Computed values

We ran r²SCAN+rVV10 on PbLa2Br2 in P-3m1 and found that its net moment is 0.0 μB/atom. When Zr2N2S in P63/mmc is calculated with r²SCAN+rVV10, the net moment is 0.0 μB/atom.